ordered MgS0.5Te0.5 in No. 160 / RPBE / lowest optical phonon at the zone centre (negative if imaginary) 59.97 cm⁻¹